Calculations on Sr3Sc2Cr2As2O5 (I4/mmm) with PBEsol yield a density of 5.126 g/cm³, an average nearest-neighbour interatomic distance of 2.280 Å, a length of lattice vector a of 4.054 Å, a lattice constant c of 27.07 Å and a Sr-site bond distance averaged over the first neighbor shell of 2.790 Å. With HSE06, we obtain for BaSiN2O8 (C2/m) a density of 4.164 g/cm³, an average nearest-neighbour interatomic distance of 1.507 Å, a length of lattice vector a of 7.320 Å, a length of lattice vector b of 4.686 Å, a lattice constant c of 7.531 Å and a β angle of the conventional unit cell of 97.21 °. With HSE06, we obtain for AuLaSe2 (Pnnm) a density of 7.122 g/cm³, an average nearest-neighbour interatomic distance of 2.589 Å, a length of lattice vector a of 6.589 Å, a length of lattice vector b of 7.582 Å, a lattice constant c of 4.609 Å and a Se-site bond distance averaged over the first neighbor shell of 2.440 Å. Calculations on Fe2CoNi9 (P4/mmm) with r2SCAN yield a density of 8.953 g/cm³, an average nearest-neighbour interatomic distance of 2.476 Å, a length of lattice vector a of 3.512 Å, a lattice constant c of 10.51 Å and a mean Fe-site bond distance (CN = 12) of 2.482 Å. Calculations on C26H26I2N2S3 (P-1) with rVV10 yield a density of 1.860 g/cm³, an average nearest-neighbour interatomic distance of 1.219 Å, a length of lattice vector a of 8.614 Å, a length of lattice vector b of 12.99 Å, a lattice constant c of 13.23 Å and an I-site bond distance averaged over the first neighbor shell of 2.098 Å. With r2SCAN, we obtain for CdPb2S3 (Amm2) a density of 6.827 g/cm³, an average nearest-neighbour interatomic distance of 2.688 Å, a length of lattice vector a of 12.44 Å, a length of lattice vector b of 4.006 Å, a lattice constant c of 12.17 Å and a Cd-site bond distance averaged over the first neighbor shell of 2.565 Å. With r2SCAN+rVV10, we obtain for Cd4SnSSe4 (R3m) a density of 6.610 g/cm³, an average nearest-neighbour interatomic distance of 2.822 Å, a length of lattice vector a of 4.028 Å, a lattice constant c of 49.13 Å and a mean Cd-site bond distance (CN = 6) of 2.830 Å. Experimentally, SiC (alpha, P63mc) has a density of 3.15 g/cm³ (single crystal). Calculations on SiC (R-3m) with r2SCAN yield a density of 3.043 g/cm³, an average nearest-neighbour interatomic distance of 1.761 Å, a length of lattice vector a of 3.083 Å, a lattice constant c of 15.96 Å and a mean Si-site bond distance (CN = 3) of 1.898 Å. With r2SCAN, we obtain for SnZrSr2O6 (C2/m) a density of 5.877 g/cm³, an average nearest-neighbour interatomic distance of 2.153 Å, a length of lattice vector a of 9.970 Å, a length of lattice vector b of 5.773 Å, a lattice constant c of 5.799 Å and a β angle of the conventional unit cell of 125.4 °. Calculations on BiGaRh2Nb2 (I-42d) with HSE06 yield a density of 9.831 g/cm³, an average nearest-neighbour interatomic distance of 2.576 Å, a length of lattice vector a of 6.102 Å, a lattice constant c of 12.16 Å and a mean Rh-site bond distance (CN = 8) of 2.640 Å. With PBEsol, we obtain for PbNi5Ge (P4/mmm) a density of 10.41 g/cm³, an average nearest-neighbour interatomic distance of 2.417 Å, a length of lattice vector a of 3.762 Å, a lattice constant c of 6.463 Å and a Ni-site bond distance averaged over the first neighbor shell of 2.522 Å. Calculations on Hf3SiO (Cmcm) with r2SCAN yield a density of 12.26 g/cm³, an average nearest-neighbour interatomic distance of 2.345 Å, a length of lattice vector a of 3.430 Å, a length of lattice vector b of 10.96 Å, a lattice constant c of 8.351 Å and a mean Hf-site bond distance (CN = 2) of 2.296 Å. With HSE06, we obtain for MgCaSrH6 (P3m1) a density of 2.592 g/cm³, an average nearest-neighbour interatomic distance of 2.046 Å, a length of lattice vector a of 5.377 Å, a lattice constant c of 4.043 Å and a mean Ca-site bond distance (CN = 12) of 2.580 Å. Calculations on InK2 (P6/mmm) with r2SCAN yield a density of 2.693 g/cm³, a length of lattice vector a of 6.250 Å, a lattice constant c of 3.518 Å and a mean In-site bond distance (CN = 14) of 3.943 Å. With PBEsol, we obtain for Y2MgSe4 (Ama2) a density of 3.859 g/cm³, an average nearest-neighbour interatomic distance of 2.635 Å, a length of lattice vector a of 8.468 Å and a lattice constant c of 12.71 Å. With PBEsol, we obtain for CsCl-type NpAs (Pm-3m) a density of 12.81 g/cm³, an average nearest-neighbour interatomic distance of 2.973 Å, a length of lattice vector a of 3.433 Å and a mean As-site bond distance (CN = 10) of 3.065 Å. With r2SCAN, we obtain for Nb2CaO5 (Pmmn) a density of 4.622 g/cm³, an average nearest-neighbour interatomic distance of 1.958 Å, a length of lattice vector a of 3.669 Å, a length of lattice vector b of 12.22 Å, a lattice constant c of 4.902 Å and a Nb-site bond distance averaged over the first neighbor shell of 1.799 Å. With r2SCAN, we obtain for Zr3TiSb2As2 (P-3m1) (P3m1 order with 5% unlike pairs) a density of 6.867 g/cm³, an average nearest-neighbour interatomic distance of 2.717 Å, a length of lattice vector a of 3.892 Å and a lattice constant c of 26.36 Å. With r2SCAN, we obtain for ordered Sr0.5Ca0.5PdIn2Si (C2) a density of 6.386 g/cm³, an average nearest-neighbour interatomic distance of 2.731 Å, a length of lattice vector a of 6.187 Å, a length of lattice vector b of 11.74 Å, a lattice constant c of 6.135 Å and a β angle of the conventional unit cell of 92.39 °. Calculations on Al4NiCoRu2 (P4mm) with r2SCAN yield a density of 7.128 g/cm³, an average nearest-neighbour interatomic distance of 2.513 Å, a length of lattice vector a of 2.940 Å, a lattice constant c of 11.53 Å and a mean Co-site bond distance (CN = 14) of 2.670 Å. With r2SCAN, we obtain for Li6LaSc (P4/mmm) a density of 2.040 g/cm³, an average nearest-neighbour interatomic distance of 3.036 Å, a length of lattice vector a of 5.304 Å, a lattice constant c of 6.526 Å and a Li-site bond distance averaged over the first neighbor shell of 3.298 Å. In experiments on U3Si (Pm-3m), a = 4.346 Å (cubic). In experiments on U3Si (body-centered tetragonal, I4/mcm), the density is 15.58 g/cm³ (X-ray diffraction). Calculations on cubic triuranium silicide with PBEsol yield a density of 16.69 g/cm³, an average nearest-neighbour interatomic distance of 2.967 Å, a length of lattice vector a of 4.195 Å and a min. NN distance for U of 2.967 Å. In the lab, NbO2 (I41/a) shows a density of 5.9 g/cm³ (X-ray). Calculations on niobium dioxide (C2/m) with r2SCAN yield a density of 5.108 g/cm³, an average nearest-neighbour interatomic distance of 1.928 Å, a length of lattice vector a of 13.19 Å, a length of lattice vector b of 3.869 Å, a lattice constant c of 6.841 Å and a β angle of the conventional unit cell of 111.5 °. Calculations on Mg4Zn3CdS8 (C2) with HSE06 yield a density of 3.133 g/cm³, an average nearest-neighbour interatomic distance of 2.388 Å, a length of lattice vector a of 7.918 Å, a length of lattice vector b of 11.19 Å, a lattice constant c of 7.921 Å and a β angle of the conventional unit cell of 90.01 °.